Simulation summary

With r2SCAN meta-GGA, we obtain for Ni₂Cu₄SnSb₇ (#6) (remark: doubtful: it includes the strain energy of another functional's geometry) an energy of mixing ΔE_mix (reference states: NiCu₂Sn₄ and NiCu₂Sb₄, both in space group R3̄m) of 50.00 meV per atom.
With N12-SX, we obtain for Mo substituting for Nb in GaNbO4 (I-4) (1 in 4) a computed width of the largest electronic gap close to EF of 3.418 eV, a computed E_LUMO − E_HOMO of 2.666 eV, a net spin magnetization integrated over the cell of 1 μ_B and a largest on-site spin moment of 0.721 μ_B.